- CoTaNb (#74), lattice fixed to that of NbTaV: r2SCAN+rVV10 net spin moment 0.51 μB/atom
- AlNH$_{2}$ (#8), lattice fixed to that of GaNH$_{2}$: RS-DDH calculated E$_{g}$ (direct) 6.774 eV